## amorphous WO$_3$ surface bearing 4.1 OH groups per square nanometer, a model of the native oxide on W metal, (ethylcyclopentadienyl)(pyrrolyl)ruthenium adsorbed, supercell area of 1.46 nm²
r2SCAN+rVV10 results
remark: one patch of a glass that a learned potential made
adsorption-induced change in cell dipole moment, positive with the positive end outward: 0.80 e Å
zero-point energy correction to the adsorption energy: 0.06 eV
adsorption entropy ΔS$_{ads}$ at 250 °C and 1 bar, harmonic approximation: -207 J/(mol K)

## amorphous MoO3 with 4.1 OH per nm² (a model of molybdenum's native oxide), bis(acetylacetonato)dioxomolybdenum adsorbed, 1.46 nm² cell
r2SCAN+rVV10 results
remark: one patch of a glass that a learned potential made
adsorption-induced change in cell dipole moment, positive with the positive end outward: 0.84 e Å
zero-point energy correction to the adsorption energy: 0.02 eV
adsorption entropy ΔS$_{ads}$ at 250 °C and 1 bar, harmonic approximation: -216 J/(mol K)

## bare Ge(100), with buckled dimers (p(2×2)), methylsilane adsorbed, 1.28 nm² cell
r2SCAN+rVV10 results
adsorption-induced change in cell dipole moment, positive with the positive end outward: 0.30 e Å
zero-point energy correction to the adsorption energy: 0.01 eV
adsorption entropy ΔS$_{ads}$ at 250 °C and 1 bar, harmonic approximation: -137 J/(mol K)

## bare Ir(111), MoOCl4 adsorbed, 1.02 nm² cell
r2SCAN+rVV10 results
remark: a lower, reacted state exists; the adsorbed molecule has a nearly broken bond
adsorption-induced change in cell dipole moment, positive with the positive end outward: -0.13 e Å
Δφ on adsorption: 0.22 eV
zero-point energy correction to the adsorption energy: 0.02 eV
adsorption entropy ΔS$_{ads}$ at 250 °C and 1 bar, harmonic approximation: -193 J/(mol K)

## amorphous SiO$_2$ surface with an OH density of 4.1 nm⁻², benzotriazole adsorbed, supercell area of 1.45 nm²
r2SCAN+rVV10 results
remark: one patch of a glass that a learned potential made; the slab has a lower form
adsorption-induced change in cell dipole moment, positive with the positive end outward: -0.27 e Å
zero-point energy correction to the adsorption energy: 0.08 eV
adsorption entropy ΔS$_{ads}$ at 250 °C and 1 bar, harmonic approximation: -203 J/(mol K)

## amorphous Si3N4 with 4.3 NH2 and 4.3 NH per nm², carrying the product of N-H* + WCl5 → N-WCl4* + HCl, H2 adsorbed, 1.16 nm² cell
r2SCAN+rVV10 results
remark: one patch of a glass that a learned potential made; the slab has a lower form
adsorption-induced change in cell dipole moment, positive with the positive end outward: 0.08 e Å
zero-point energy correction to the adsorption energy: 0.06 eV
adsorption entropy ΔS$_{ads}$ at 250 °C and 1 bar, harmonic approximation: -77 J/(mol K)

## amorphous HfO2 with 6.7 OH per nm², H2 adsorbed on a full inhibitor layer of (dimethylamino)trimethylsilane (bound by SiMe3(NMe2) + H* → SiC3H9* + C2H7N; 2.5 per nm²), 1.19 nm² cell
r2SCAN+rVV10 results
remark: one patch of a glass that a learned potential made
adsorption-induced change in cell dipole moment, positive with the positive end outward: 0.00 e Å
zero-point energy correction to the adsorption energy: 0.07 eV
adsorption entropy ΔS$_{ads}$ at 250 °C and 1 bar, harmonic approximation: -83 J/(mol K)

## Pt(111) (clean surface), 3-hexyne adsorbed, supercell area of 1.07 nm²
r2SCAN+rVV10 results
remark: its electronic state is in doubt
adsorption-induced change in cell dipole moment, positive with the positive end outward: 0.60 e Å
Δφ on adsorption: -1.04 eV
zero-point energy correction to the adsorption energy: 0.02 eV
adsorption entropy ΔS$_{ads}$ at 250 °C and 1 bar, harmonic approximation: -205 J/(mol K)

## amorphous Ta$_2$O$_5$ surface with an OH density of 4.7 nm⁻², bis(acetylacetonato)dioxomolybdenum adsorbed, supercell area of 1.27 nm²
r2SCAN+rVV10 results
remark: one patch of a glass that a learned potential made; the slab has a lower form
adsorption-induced change in cell dipole moment, positive with the positive end outward: 0.66 e Å
zero-point energy correction to the adsorption energy: 0.08 eV
adsorption entropy ΔS$_{ads}$ at 250 °C and 1 bar, harmonic approximation: -263 J/(mol K)

## amorphous Al$_2$O$_3$ surface with an OH density of 7.2 nm⁻², H2 adsorbed on a full inhibitor layer of benzotriazole (bound by benzotriazole + OH* → C6H4N3* + H2O; 3.6 per nm²), supercell area of 1.11 nm²
r2SCAN+rVV10 results
remark: includes a surface proton's move; one patch of a glass that a learned potential made; the slab has a lower form
adsorption-induced change in cell dipole moment, positive with the positive end outward: 0.22 e Å
zero-point energy correction to the adsorption energy: 0.13 eV
adsorption entropy ΔS$_{ads}$ at 250 °C and 1 bar, harmonic approximation: -86 J/(mol K)

## clean (100)-oriented TiN surface, methoxo(methyl)bis(methylcyclopentadienyl)hafnium adsorbed, supercell area of 1.16 nm²
r2SCAN+rVV10 results
adsorption-induced change in cell dipole moment, positive with the positive end outward: 0.57 e Å
Δφ on adsorption: -0.91 eV
zero-point energy correction to the adsorption energy: 0.04 eV
adsorption entropy ΔS$_{ads}$ at 250 °C and 1 bar, harmonic approximation: -241 J/(mol K)

## Ru(10$\bar{1}$0) (clean surface), H2 adsorbed, supercell area of 0.92 nm²
r2SCAN+rVV10 results
remark: r2SCAN+rVV10's magnetism here may be an artefact; the adsorbed molecule has a nearly broken bond
adsorption-induced change in cell dipole moment, positive with the positive end outward: 0.07 e Å
Δφ on adsorption: -0.13 eV
zero-point energy correction to the adsorption energy: 0.07 eV
adsorption entropy ΔS$_{ads}$ at 250 °C and 1 bar, harmonic approximation: -106 J/(mol K)

## Cu(111) (clean surface), H2 adsorbed on a full inhibitor layer of methanesulfonic acid (bound by MeSO3H → CH3SO3* + ½ H2; 5.4 per nm²), supercell area of 1.48 nm²
r2SCAN+rVV10 results
adsorption-induced change in cell dipole moment, positive with the positive end outward: 0.03 e Å
Δφ on adsorption: -0.04 eV
zero-point energy correction to the adsorption energy: 0.16 eV
adsorption entropy ΔS$_{ads}$ at 250 °C and 1 bar, harmonic approximation: -119 J/(mol K)

## OH-terminated wz-CoO(0001), 5.7 bridge-bonded OH per nm², a model for cobalt's native oxide, (cyclopentadienyl)trimethoxohafnium adsorbed, supercell area of 1.40 nm²
r2SCAN+rVV10 results
remark: includes a rearrangement of the surface
adsorption-induced change in cell dipole moment, positive with the positive end outward: 0.11 e Å
zero-point energy correction to the adsorption energy: 0.12 eV
adsorption entropy ΔS$_{ads}$ at 250 °C and 1 bar, harmonic approximation: -301 J/(mol K)

## Si(100)-2×1:H, with a single H on every dimer atom, Ge2H6 adsorbed, supercell area of 1.18 nm²
r2SCAN+rVV10 results
adsorption-induced change in cell dipole moment, positive with the positive end outward: 0.01 e Å
zero-point energy correction to the adsorption energy: 0.03 eV
adsorption entropy ΔS$_{ads}$ at 250 °C and 1 bar, harmonic approximation: -149 J/(mol K)

## Si0.5Ge0.5(100), with OH on each dimer's Si and H on its Ge, on alternate sides of the row, aniline adsorbed, supercell area of 1.22 nm²
r2SCAN+rVV10 results
remark: one random arrangement of the alloy
adsorption-induced change in cell dipole moment, positive with the positive end outward: 0.13 e Å
zero-point energy correction to the adsorption energy: 0.06 eV
adsorption entropy ΔS$_{ads}$ at 250 °C and 1 bar, harmonic approximation: -180 J/(mol K)